According to r2SCAN meta-GGA, SnTi3C (Pm-3m, #221) (keeping the Ti3AlC lattice) has a nearest-neighbor distance averaged over all atoms of 2.256 Å and a mean bond length between the Sn site and its 12 nearest neighbours of 2.947 Å.

At the r2SCAN meta-GGA level, In4BNAs4 (R3m) (on the lattice of In4BNP4) shows a nearest-neighbor distance averaged over all atoms of 2.280 Å and a first-shell ⟨d⟩ at the As site of 2.416 Å.

At the DFT (PBEsol) level, Ga6FeGe2 (P-62m, #189) (keeping the FeAl6Ge2 lattice) shows a nearest-neighbor distance averaged over all atoms of 2.479 Å and a first-shell ⟨d⟩ at the Ga site of 2.682 Å.

At the DFT (PBEsol) level, LiAuMn (I4mm, #107) (magnetic ordering: 120° spiral) shows a nearest-neighbor distance averaged over all atoms of 2.678 Å.